diffusion of the pair of substitutional Si and a vacancy on Ti sites along the Σ5 (210)[001] symmetric tilt grain boundary in rock-salt TiN by DFT-PBEsol (remark: not checked against measurements; not relaxed in its magnetic state) → energy of the defect at the boundary minus that of the same defect in bulk TiN -1.09 eV